DFT results

Task: estimate the PBEsol+U result for Zn<sub>7</sub>S<sub>4</sub>Se<sub>3</sub> [R3m, no. 160] (R3m order with 14% unlike pairs) (remark: doubtful: it includes the strain energy of another functional's geometry).
Answer: configurational energy relative to the ordered R3m structure containing 29% unlike pairs -0.209 meV atom⁻¹

Q: What does GFN1-xTB (tight binding) give for Sn<sub>3</sub>Si<sub>4</sub>Ge<sub>7</sub> [R3m, no. 160] (R3m order with 43% unlike pairs)?
A: The configurational energy relative to the ordered R3m structure containing 29% unlike pairs is -11.30 meV atom⁻¹.